r2SCAN+rVV10 run on NbF5 adsorbate on a hydroxylated α-Al2O3(0001) surface with a bridging OH coverage of 15.3 per nm², non-dissociative adsorption, θ = 0.73 nm⁻² (remark: a bond of the surface opens) finished: shortest bond from adsorbate Nb to surface O = 2.12 Å, shortest O-H···F hydrogen bond length, from surface H to acceptor F = 1.88 Å, largest adsorption-induced change in Nb-F bond length = 0.053 Å
GGA-PBEsol run on monoclinic (P21/c) HfO2 with Gd on 3.12% of the cation sites and Nb on 3.12% of the cation sites, stress-free, one quasi-random Hf30GdNbO64 cell (remark: not checked against measurements) finished: ⟨ε_∞⟩ = 5.01
HSE06 on r2SCAN geometries run on amorphous oxide of Ga and Zn in the atomic ratio 1:2, Zn atom (neighbours O at 1.87, 1.91 and 1.92 Å; nearest metal Ga at 2.84 Å; 2.53 Å from the defect) at an O vacancy holding one H (charge 0; as H on metal; the missing O was bonded to 2 Ga and 1 Zn; nearest metals Zn at 1.9 Å, Ga at 2.0 Å, Ga at 2.0 Å, Zn at 2.5 Å and Ga at 3.3 Å) (remark: not checked against measurements; a learned potential made the glass; it may ionize in a larger cell; the isotropic part lacks core polarization; this form is never the stable one in HSE06) finished: zinc-67 isotropic hyperfine constant = 54.2 MHz, zinc-67 principal hyperfine parameter A of smallest magnitude = 46.8 MHz, zinc-67 principal hyperfine parameter A of intermediate magnitude = 47.7 MHz, principal ⁶⁷Zn hyperfine coupling constant of largest magnitude = 68.0 MHz
r2SCAN+rVV10//rev-vdW-DF2 run on reaction MoH2Cp2* → MoH2(cyclo[CCHCHCHCH])(Cp)* + H* on Mo(321) (remark: this method puts whole depositions too far uphill) finished: reaction energy relative to isolated adsorbed species, without coadsorbate interactions = -1.65 eV
B2GP-PLYP-D3(BJ)//ωB97X-D3(BJ) run on the gas-phase dissociative ionization e⁻ + TaClBr3 → TaClBr2⁺ + Br + 2 e⁻ (remark: not checked against measurements) finished: 0 K thermochemical limit for the reaction = 11.14 eV
PBE0-D3(BJ) run on gaseous Mo(O)Et4 finished: dipole moment of the molecule, μ = 2.27 D, HOMO eigenvalue = -6.65 eV, calculated energy difference between the LUMO and the HOMO = 4.61 eV, zero-point energy (ZPE) = 689.5 kJ/mol, S⦵(298 K) = 515 J/(mol K), strongest infrared absorption peak, harmonic wavenumber = 1024 cm-1
ωB97M-V/C-PCM//B3LYP-D4 run on the aqueous cleavage of the Si-O bond of Si(OH)3-OZr(OH)3 (a cluster model of a silicate of Zr) by HF with H3O⁺, 3 further explicit waters, etchant at 1 mol/L, its parts already together, associative path (remark: this method missed its lab check; the metal has fewer neighbors than in many solids, so may react far more easily than its film; the metal may hold too few waters; forms with a further bridge, which can be much lower, were left out) finished: maximum Gibbs energy rise from the reactants or any minimum to a later transition state at 25 °C = 42.4 kJ/mol, lg(k/s⁻¹) per bond from Eyring theory at 25 °C and c(preassociated etchant) = 1 mol/L = 5.4
scalar-relativistic LDA run on single gas-phase pair of neutral Sc and Cu atoms, pair energy minus the sum of the isolated-atom energies, lowest state found (remark: not checked against measurements) finished: interaction energy at a separation of 0.2 Å = 11207.5 eV, interaction energy at a separation of 0.25 Å = 6824.3 eV, interaction energy at a separation of 0.3 Å = 4379.2 eV, interaction energy at a separation of 0.35 Å = 2962.1 eV, interaction energy at a separation of 0.4 Å = 2098.6 eV, interaction energy at a separation of 0.45 Å = 1531.0 eV
ωB97X-D3(BJ) run on gaseous SiHFI2⁻, doublet, anion of: fluorodiiodosilane finished: I-Si-I bond angle = 157 deg
RPBE on r2SCAN geometries run on Cu in Fm-3m, Pd on Cu's site at the extrinsic stacking fault on (111) (remark: not checked against measurements) finished: segregation energy at the site closest to the fault plane (negative = bound) = 0.007 eV, segregation energy at the lowest-energy site near the fault (negative = bound) = 0.004 eV
r2SCAN+rVV10 run on Ti-doped antipolar orthorhombic Pbca Hf0.5Zr0.5O2 with 25% of the cation sites occupied by Ti, zero pressure, one Hf12Zr12Ti8O64 SQS finished: effective coordination number of titanium = 6.5, mean bond length of titanium atoms = 2.037 Å, effective coordination number of hafnium = 6.8, mean bond length of hafnium atoms = 2.125 Å, effective coordination number of zirconium = 6.8, mean bond length of zirconium atoms = 2.137 Å
HISS run on fluorine substituting for oxygen in amorphous indium gallium oxide with In:Ga = 1:2, on O site, pre-defect bond distances to Ga/In/In = 1.78/2.05/2.12 Å (remark: a learned potential made the glass; not checked against measurements; one site in one model) finished: O-vacancy filling reaction energy vs. ½F2 (q_empty = 0, q_filled = +1, E_F at CBM, favorable below zero) = -3.92 eV, O-vacancy filling reaction energy vs. ½F2 (q_empty = +2, q_filled = +1, E_F at CBM, favorable below zero) = -6.09 eV